NEVPT2 predicts that Ga2 O12 Se3 [R-3] has an energy of Cr³⁺'s ⁴T2 band of 1.92 eV and an energy of Cr³⁺'s ⁴T1(F) band of 2.92 eV.
NEVPT2 predicts that wolframite-type GaTaO4 has an energy of Cr³⁺'s ⁴T2 band of 2.00 eV and an energy of Cr³⁺'s ⁴T1(F) band of 3.02 eV.
NEVPT2 predicts that Rb2NaSc7Al8F48 [R-3m] has an energy of Cr³⁺'s ⁴T2 band of 1.72 eV and an energy of Cr³⁺'s ⁴T1(F) band of 2.68 eV.
NEVPT2 predicts that Ba8Ga4HfTiTe2O24 [R-3m] has an energy of Cr³⁺'s ⁴T2 band of 1.89 eV and an energy of Cr³⁺'s ⁴T1(F) band of 2.85 eV.